First-principles data

cadmium chloride (CdCl₂) [R3̄m, no. 166], +0.75% isotropic strain within the (0001) plane by r2SCAN+D3(BJ) (remark: without LO-TO splitting) -> highest phonon wavenumber at q = 0 (without LO–TO splitting) 232 cm^-1
face-centered cubic ruthenium by r2SCAN -> mean density of states in a window of roughly ±0.4 eV centred on EF 1.038 states/eV per atom, frequency of the highest optical mode at Γ in the computed cell 141.0 cm^-1